First-principles data

Q: What does DD-RSH-CAM give for a Ca_Sr center in ferroelectric SrBi2Ta2O9?
A: The shortest Ca–O bond length, q = 0 is 2.45 Å and the off-center distance of the Ca dopant, charge state 0 is 0.11 Å.

Q: What does r2SCAN on HSE06 geometries give for the (Te_Si–S_Si) defect complex in c-Si (charge +1, spin 1/2, about Cs symmetry, nucleus: Si with 4 Si at 2.35 to 2.36 Å, 3.87 Å from the atom with the most spin) (remark: probably depends on the cell's size; sensitive to the k-mesh)?
A: The net spin within the atom's Voronoi cell is 0.009 electrons.

Q: What does RPBE//r2SCAN+rVV10 give for the etch step (*C)2(*CH)CH + F2(g) → (*C)2CHF + *CHF (F2 breaking the C-C dimer bond) on diamond(100)-(2×1) surface whose dimer atoms each carry one H (1.01 nm² surface cell) (remark: not checked against measurements)?
A: The ΔE from the separated reactants to the product is -1.24 eV and the best-site reaction energy, ΔE_r, with the separated reactants as the zero of energy is -1.75 eV.

Q: What does RPBE//r2SCAN+rVV10 give for the reaction HF(g) → F(surface) + 1/2 H2(g) on F/GaAs(110) with 17.7 F atoms nm⁻² adsorbed on the originally clean surface (1.35 nm² surface cell) (remark: r2SCAN+rVV10 missed its lab check on metals; a rebuilt layer, which a real surface needn't reach)?
A: The avg. reaction energy, zero to current coverage is -0.27 eV.

Q: What does r2SCAN give for substitutional O on the Sb site at the Al-core 90° Shockley partial in Al1 Sb1 [F-43m] (Burgers vector 1/6⟨112⟩, line along ⟨110⟩, glide plane (111), core structure: glide set, with the double-period reconstruction, one defect per 17.5 Å of line)?
A: The distance between oxygen and its closest atom in the bulk, charge -1 is 1.87 Å and the Löwdin atomic charge on O in the bulk (q = -1) is -0.82 e.

Q: What does HSE06 on r2SCAN geometries give for an In atom (bonded to 4 O; to 5 O without the defect; 3.26 Å from the defect) at interstitial H (charge -1; as a hydroxyl; nearest metals In at 2.7 Å, In at 2.7 Å, In at 2.9 Å, In at 3.3 Å and In at 3.3 Å) in amorphous In-Zn-O with In:Zn = 5:1 (remark: such values missed their lab check, which had only other elements; a learned potential made the glass; metals trap two of the electrons, and in HSE06 such forms are almost never as stable as charge +1; includes a lasting rearrangement of the glass)?
A: The C_Q(¹¹⁵In) is -261 MHz.

Q: What does rev-vdW-DF2 give for the band of the symmetric Si-C stretch of CH3 bonded to Si (one mode per cell) at the reacting site before the step O-H* + O-SiMe2(NMe2)* → (O)2SiMe2* + HNMe2 (earlier: SiMe2(NMe2)2 binds at O-H and loses NMe2 as HNMe2) on amorphous SiO2 with 4.1 OH per nm² (1.5 nm² cell) (remark: such values missed their lab check in r2SCAN+rVV10; one small patch, and a learned potential made the glass; less sure, as it couples to atoms that were held)?
A: The harmonic wavenumber is 697 cm-1.

Task: estimate the RPBE ΔSCF on r2SCAN+rVV10 geometries result for a surface Cu atom (bonded to 9 Cu, and to In of the adsorbate; level with the adsorbate-free surface's top heavy atom; one of 3 alike) beside intact adsorbed (3-dimethylaminopropyl)dimethylindium on pristine Cu(111) (at a coverage of 1.14/nm²) (remark: its lab check passed, but had no case like this; partly dissociated, with a bond stretched by over 18%; at best metastable, as a reacted form is lower).
Answer: Cu 2p3/2 BE (vs. E_F, one-point calibration to experiment) 932.66 eV and Cu 2p3/2 relative binding energy (substrate line set to zero) -0.15 eV

Task: estimate the r2SCAN ΔSCF on r2SCAN+rVV10 geometries result for a C atom (bonded to 3 H and In; one of 3 alike) of intact adsorbed InMe3 on clean CoSi2(111) with the surface stacking sequence Si/Co/Si (at a coverage of 0.91/nm²) (remark: its lab check passed, but had no case like this; at best metastable, as a reacted form is lower).
Answer: C 1s BE (vs. E_F, one-point calibration to experiment) 281.83 eV

Q: What does rev-vdW-DF2 give for adsorbed NiCl on NiAl(110) (mixed Al/Ni termination, CH3CH(CH2)CH3 precoverage 3.2 nm⁻²) (surface cell area 0.94 nm²) (remark: this method missed its lab check on clean surfaces)?
A: The formation energy, ΔE_form, using solid Ni, HCl gas and H2 gas as references is -0.69 eV and the coverage-induced change in adsorption energy from the clean surface (positive if weaker) is -0.20 eV.

Task: estimate the r2SCAN on r2SCAN+rVV10 geometries result for the adsorbed product of the step O-H* + Ta(NtBu)(NEt2)3 → O-Ta(NtBu)(NEt2)2* + HNEt2 on hydroxylated monoclinic HfO2 (-111) facet with 2.3 terminal OH and 2.3 μ-OH groups per nm² (at a coverage of 0.76/nm²) (remark: the product may have lower forms).
Answer: ΔE_vac (adsorbate-covered minus adsorbate-free surface) -0.82 eV

Task: estimate the HSE06-D3(BJ) result for the band of the bend of NH bonded to three Al (4 modes per cell) at the reacting site before the step N-H* + HfCl4 → N-HfCl3* + HCl on AlN(10-10), with one NH2 on each top Al and one H on each top N (0.9 nm² cell).
Answer: ω_harm (intensity-weighted mean) 976 cm-1

Q: What does r2SCAN give for a Zn atom (bonded to 4 O; 3.94 Å from the defect) at an O vacancy (charge +2; the missing O was bonded to 1 Ga and 2 Zn; nearest metals Zn at 2.5 Å, Zn at 2.5 Å, Ga at 2.8 Å, Ga at 3.1 Å and Ga at 3.4 Å) in amorphous Ga-Zn-O with Ga:Zn = 1:1 (remark: not checked against measurements; a learned potential made the glass; includes a lasting rearrangement of the glass; without the cell's charged background, about 0.2 eV higher per unit of positive charge; with the core hole its sign may differ)?
A: The Zn 1s binding energy shift without final-state effects, relative to the Zn average in the defect-free film is -0.14 eV and the initial-state ΔBE(Zn 1s) vs. the same atom without the defect is -0.24 eV.

Task: estimate the ωB97X-D3(BJ) result for the transition state of the gas-phase ligand exchange SiH2I2 + In(CH3)3 → SiHI2CH3 + InH(CH3)2 (singlet path).
Answer: bond-breaking Si···H distance 1.53 Å, Mayer bond index of the breaking Si···H bond 0.69, bond-breaking In···C distance 2.36 Å, Mayer bond index of the breaking In···C bond 0.44, distance between the Si and C atoms of the bond being made 2.20 Å and MBO(Si···C) for the bond being formed 0.68

Q: What does HSE06 on r2SCAN geometries give for an O atom (neighbours Ga at 1.87 Å (which has 5 O), Zn at 1.88 Å (4 O), Zn at 1.90 Å (5 O); 3.7 Å from the defect) at an O vacancy holding one H (charge +1; as H on metal; the missing O was bonded to 1 In and 3 Zn; nearest metals Zn at 1.9 Å, Zn at 2.3 Å, Zn at 2.5 Å, In at 2.8 Å and Zn at 3.8 Å) in amorphous In-Ga-Zn oxide (In:Ga:Zn = 2:1:2) (remark: such values missed their lab check; a learned potential made the glass)?
A: The oxygen-17 quadrupolar coupling C_Q is 4.55 MHz and the EFG asymmetry parameter η is 0.34.

Q: What does RPBE//rev-vdW-DF2 give for the reaction cyclo[C(CH3)CH2CH2CH2CH2]* → cyclo[C(CH3)CH2CH2CH2CH]* + H* on Rh(100)?
A: The E_a from the adsorbed reactant is 0.08 eV.

Q: What does HSE06 give for a C vacancy near the interface of SiO2 on 4H-SiC(1-100) (2.0 Å into the 4H-SiC from interface 1, at a site bonded to 4 Si) (remark: one site in one model; the defect moves or rebonds away from this site; this method missed its lab check; includes rebonding)?
A: The optical transition level for charge +1 → 0 above E_V of 4H-SiC is 2.94 eV, the ionic relaxation energy in charge state 0 after a vertical transition from charge state +1 is 0.95 eV, the optical transition level for charge 0 → +1 above E_V of 4H-SiC is 0.58 eV, the ionic relaxation energy in charge state +1 after a vertical transition from charge state 0 is 1.41 eV and the ΔQ = (Σ m_i ΔR_i²)^½ between charge states +1 and 0 is 15.2 amu^½ Å.

Q: What does r2SCAN give for a K_Si center in zircon (ZrSiO4)?
A: The K site-projected magnetic moment inside the PAW augmentation sphere, defect charge +2 is 0.00 Bohr magnetons and the K site-projected magnetic moment inside the PAW augmentation sphere, defect charge 0 is 0.00 Bohr magnetons.

Task: estimate the PBEsol result for polar orthorhombic (Pca21) ZrO2 with Y on 6.25% of the cation sites and V on 6.25% of the cation sites (stress-free, one quasi-random Zr28Y2V2O64 cell) (remark: not checked against measurements).
Answer: mean electronic dielectric constant 5.65

Task: estimate the PBEsol ΔSCF on r2SCAN+rVV10 geometries result for an O atom (bonded to H and C, and to La of the surface) of intact adsorbed acetic acid on La2O3(0001) (hexagonal phase, clean surface) (at a coverage of 0.83/nm²) (remark: its lab check passed, but had no case like this; the substrate's O line converged slowly; at best metastable, as a reacted form is lower; a little less sure, as it converged slowly).
Answer: O 1s relative binding energy (substrate line set to zero) 3.56 eV

Task: estimate the r2SCAN result for a Cr_Al center in rhombohedral LaAlO3 [R-3c] (N↑ − N↓ equivalent to 2 μB at q = +1 and 3 μB at q = 0) (remark: such values missed their lab check).
Answer: E_rel (q = +1, from the q = 0 geometry) 0.83 eV, HR factor, q = +1, starting at the q = 0 geometry 16, effective harmonic phonon energy of the q = +1 potential energy curve in the +1/0 configuration coordinate diagram 42 meV, E_rel (q = 0, from the q = +1 geometry) 0.90 eV, HR factor, q = 0, starting at the q = +1 geometry 17 and effective harmonic phonon energy of the q = 0 potential energy curve in the +1/0 configuration coordinate diagram 43 meV

Task: estimate the PBEsol on HSE06 geometries result for the (Mg_Hf–C_O) defect complex in ordered Hf0.5Zr0.5O2 [Pc] (polar orthorhombic phase, Hf and Zr in alternate (001) planes, charge +1, spin 1/2, on the O site with 2 Hf and 1 Zr at a mean 2.11 Å, about C1 symmetry, nucleus: Hf with 6 O at 2.10 to 2.27 Å and 1 C at 2.26 Å, 2.26 Å from the atom with the most spin) (remark: this charge is never the stable one; the isotropic part lacks core polarization).
Answer: ¹⁷⁷Hf isotropic hyperfine parameter a_iso -5.26 MHz and dipolar ¹⁷⁷Hf hyperfine coupling constant T (A∥ = a_iso + 2T) 4.23 MHz

Q: What does r2SCAN ΔSCF give for a Ga atom (with a share of the trapped electrons; neighbours O at 1.86, 1.90 and 1.94 Å; nearest metal Ga at 2.46 Å; 1.56 Å from the defect) at an O vacancy (charge 0; the missing O was bonded to 3 Ga and 1 Zn; nearest metals Ga at 1.6 Å, Ga at 1.8 Å, Ga at 2.1 Å, Zn at 2.7 Å and Ga at 3.5 Å) in amorphous Ga-Zn-O with Ga:Zn = 5:1 (remark: not checked against measurements; a learned potential made the glass)?
A: The core-electron binding energy shift ΔCEBE of Ga 2p from the Ga mean in the defect-free film is -0.42 eV.

Q: What does PBEsol on r2SCAN+rVV10 geometries give for the W/o-Hf0.5Zr0.5O2/W stack in short circuit ((001)-oriented Pca2_1 film, (110)-oriented metal) (8 cation planes thick, ordered alloy, bcc W strained to fit the film, single domain, polarization counted from cubic fluorite, with Ge in place of all the outermost cations at its top interface, polarized toward the top interface) (remark: the same calculation in HSE06 missed its lab check; an interface reacted)?
A: The Φ_n (P pointing away from the interface) is 1.24 eV, the n-type Schottky barrier with polarisation pointing towards the interface is 1.19 eV, the hole barrier height for polarization directed away from the interface is 2.79 eV and the p-type Schottky barrier with polarisation pointing towards the interface is 2.84 eV.

Task: estimate the HSE06 result for interstitial P in MgZn3Se4 [P-43m] (an ordered alloy).
Answer: shortest P–Zn bond length, q = +1 2.27 Å, shortest P–Se bond length, q = 0 2.19 Å and shortest P–Se bond length, q = -1 2.27 Å

Q: What does G0W0@ωB97X-D3(BJ)//ωB97X-D3(BJ) give for gaseous WHF5 (name: pentafluorohydridotungsten) (remark: not checked against measurements)?
A: The negative of the energy of occupied level 7 relative to vacuum, counted from the highest, degenerate levels grouped is 18.0 eV, the negative of the energy of occupied level 8 relative to vacuum, counted from the highest, degenerate levels grouped is 18.3 eV, the negative of the energy of occupied level 9 relative to vacuum, counted from the highest, degenerate levels grouped is 18.8 eV, the negative of the energy of occupied level 10 relative to vacuum, counted from the highest, degenerate levels grouped is 37.2 eV and the negative of the energy of occupied level 11 relative to vacuum, counted from the highest, degenerate levels grouped is 38.0 eV.

Task: estimate the LAK ΔSCF on r2SCAN geometries result for a Zn atom (neighbours O at 1.90 and 1.96 Å; H at 1.55 Å; nearest metal Zn at 2.98 Å; 1.55 Å from the defect) at an O vacancy holding two H (charge 0; as two H on metals; the missing O was bonded to 3 In and 1 Ga; nearest metals Ga at 1.9 Å, In at 2.3 Å, In at 2.4 Å, In at 2.8 Å and Zn at 3.3 Å) in InGaZnO4 (amorphous, low density, 5.53 g/cm³) (remark: not checked against measurements; a learned potential made the glass; includes a lasting rearrangement of the glass).
Answer: core-electron binding energy shift ΔCEBE of Zn 2p from the Zn mean in the defect-free film 0.48 eV

Q: What does PBEsol ΔSCF on r2SCAN+rVV10 geometries give for a surface Si atom (bonded to 3 N, and to O of the adsorbate; 0.2 Å below the adsorbate-free surface's top heavy atom) beside intact adsorbed N2O on clean β-Si3N4(0001) slab (at a coverage of 0.67/nm²) (remark: its lab check passed, but had no case like this; the surface is metastable, as it has a lower form)?
A: The E_B(Si 2p3/2) (adsorbate-free surface E_vac = 0, calibrated to one experimental line) is 108.04 eV and the Si 2p3/2 relative binding energy (substrate line set to zero) is 1.31 eV.

Q: What does PBEsol on HSE06 geometries give for Ge on Ga's site next to Mn on Ga's site in wurtzite GaN [P63mc] (charge 0, spin 5/2, about C1 symmetry, nucleus: Mn with 4 N at 2.06 to 2.11 Å, part of the defect and with the most spin) (remark: transition-metal guests' couplings missed their lab check; the orbital term is left out, and may be large)?
A: The isotropic hyperfine constant a of ⁵⁵Mn is -84.7 MHz and the uniaxial hyperfine parameter b of manganese-55 (defined by A∥ = a + 2b) is -0.80 MHz.

Task: estimate the r2SCAN result for C on O's site next to Nb on Zr's site in monoclinic ZrO2 [P21/c] (charge -2, at a 4-fold site of O, C1 symmetry).
Answer: d(C–Nb) at the defect 2.013 Å and total spin magnetic moment 1 Bohr magnetons

Task: estimate the r2SCAN result for an O atom (bonded to 1 In and 2 Ga at 1.84 to 2.15 Å) in amorphous indium gallium zinc oxide with an atomic ratio of In:Ga:Zn = 2:3:1 (melt-quench model no. 5, without defects) (remark: such values missed their lab check; a learned potential made the glass).
Answer: oxygen-17 quadrupolar coupling C_Q 4.90 MHz and EFG asymmetry parameter η 0.33

Q: What does optB88-vdW//rev-vdW-DF2 give for the reaction TiF4(g) + 11/4 Si3H8(g) → TiSi2(s) + 1/2 SiF2(g) + 3 SiH3F(g) + H2(g) + 11/4 SiH4(g) (remark: this method missed its lab check, putting depositions too far uphill)?
A: The electronic reaction energy ΔE_r is -0.33 eV, the reaction free energy ΔG(T = 200 °C, p_i = 1 bar for each gas) is -2.03 eV, the reaction free energy ΔG(T = 300 °C, p_i = 1 bar for each gas) is -2.35 eV and the reaction free energy ΔG(T = 400 °C, p_i = 1 bar for each gas) is -2.66 eV.